Simulation summary

With LDA, we obtain for beta-AuTi₃ a DOS near E_F (about ±0.4 eV) of 1.102 states/eV per atom.
With BEEF-vdW, we obtain for a neutral Cu-on-Pt antisite (5-fold site) in Y2Pt3CuGa4 [P-4m2] (30-atom cell) a DOS near E_F (about ±0.4 eV) of 0.529 states/eV per atom.
With HSE06, we obtain for the Ir_Al defect in hexagonal AlB₂ [P6/mmm] (1 in every 24 substituted) a DOS near E_F (about ±0.4 eV) of 0.117 states/eV per atom.
With PBEsol, we obtain for the Mg_In defect (site 1 of 2) in InSb-IV [Cmcm] (1 in every 12 substituted) (remark: doubtful) a DOS near E_F (about ±0.4 eV) of 0.356 states/eV per atom.